DFT results

compound  symmetry  functional  result
KNa2Tl3Cl6  C2/m, #12  hybrid DFT (HSE06)  theoretical smallest direct gap 4.42 eV; bandgap calculated with spin–orbit coupling (SOC) 3.96 eV; theoretical Eg^dir (with SOC) 4.24 eV
Cs2Al2O(AsO4)2  P-1, #2  r2SCAN shifted to the HSE06 gap  direct absorption onset at α = 1 μm⁻¹ 6.25 eV; theoretical offset of the absorption onset above the band gap 0.32 eV; direct absorption onset at α = 10 μm⁻¹ 7.30 eV; direct absorption coefficient at 589 nm 0.00 per μm; photovoltaic efficiency limit of a 0.5 μm film from direct optical transitions 0.0 %
Zr2CoNiIr2Al2  P-4m2, #115  DFT (r2SCAN)  net magnetization 0.00 μ_B/atom
La2HfFe9  R-3m, #166  DFT (r2SCAN)  enthalpy of formation 0.13 eV atom⁻¹
CaAg4Al8Si  P4mm, #99  DFT (r2SCAN)  enthalpy of formation -0.13 eV atom⁻¹
CaAgCu2F8  I-4, #82  DFT (r2SCAN)  energy above the convex hull 106 meV/atom; cohesive energy 3.87 eV atom⁻¹; D_calc 4.65 g/cm³
Rb3MnSc3S8  R-3m  hybrid DFT (HSE06)  theoretical smallest direct gap 1.18 eV
Mg6AgSn  P-6m2, #187  DFT (r2SCAN)  unscreened free-carrier plasma energy ħω_p 5.05 eV; smallest principal Drude plasma energy ħω_p 4.87 eV; lowest volume plasmon energy Ep 11.55 eV; −ε1/ε2 at 633 nm 0.95; solar absorptivity of the opaque material 21 %; daylight transmission at 10 nm thickness 15 %